Simulation summary

LAK on r²SCAN geometries run on amorphous In-Ga-Zn oxide (In:Ga:Zn = 1:3:6), Zn atom (bonded to 4 O and 1 H; to 4 O without the defect; 1.86 Å from the defect) at an O vacancy with one H 3.6 Å away (charge -1; as H on metal; the missing O was bonded to 4 Zn; the metals nearest to the vacant site are Zn at 1.6 Å, In at 1.6 Å, Zn at 1.9 Å, Zn at 3.3 Å and Zn at 3.5 Å) (remark: such values missed their lab check; a learned potential made the glass; metals trap two of the electrons, and in HSE06 such forms are almost never as stable as charge +1) finished: nuclear quadrupole coupling constant C_Q of ⁶⁷Zn = -17.5 MHz
r2SCAN run on Co (Fm-3m), pair of substitutional titanium atoms on the Co sublattice, supercell with 108 lattice sites (remark: this method missed its lab check on indium's pairs in Cu and Ag; r2SCAN overstates cobalt's moment) finished: E_b of the most stable configuration found (E_b > 0 for attraction) = 0.101 eV